DFT results

amorphous InGaZnO4, O atom (bonded to 3 Ga; 2.55 Å from the defect) at an O vacancy with one H 2.2 Å away (charge -1; as H on metal; the missing O was bonded to 1 In, 1 Ga and 1 Zn; the metals nearest to the vacant site are In at 1.6 Å, Ga at 1.7 Å, Zn at 2.5 Å, Zn at 2.7 Å and Ga at 3.7 Å)
functional: DFT (r2SCAN)
remark: such values missed their lab check; a learned potential made the glass; metals trap two of the electrons, and in HSE06 such forms are almost never as stable as charge +1
¹⁷O quadrupole coupling constant (C_Q): 5.68 MHz
quadrupolar asymmetry parameter η_Q: 0.49

corundum (alumina), Ge–Hf defect pair (GeAl–HfAl), charge +1, spin 1/2, about C3 symmetry, nucleus: Hf with 6 O at 2.03 to 2.06 Å, part of the defect, 2.78 Å from the atom with the most spin
functional: PBEsol on HSE06 geometries
remark: this charge is never the stable one; the isotropic part lacks core polarization
Hf-177 isotropic HFCC: -9.62 MHz
¹⁷⁷Hf anisotropic hyperfine parameter b (A∥ = a + 2b): 0.62 MHz